Computed values

Ga_As centre near the interface of Al2O3-capped In0.5Ga0.5As(110), 0.7 Å into the In0.5Ga0.5As from interface 1, the upper (110) face of In0.5Ga0.5As against Al2O3, at a site bonded to 1 Al + 2 Ga + 1 In by HSE06 (remark: one site in one model; includes a wider rearrangement of the stack; this method missed its lab check) → Franck–Condon (vertical) charge transition level, +1 → 0, above the In0.5Ga0.5As valence band edge 0.41 eV, lattice relaxation energy following the vertical +1 → 0 transition 0.38 eV, Franck–Condon (vertical) charge transition level, 0 → +1, above the In0.5Ga0.5As valence band edge -0.30 eV, lattice relaxation energy following the vertical 0 → +1 transition 0.32 eV, total mass-weighted displacement, +1/0 4.1 amu^½ Å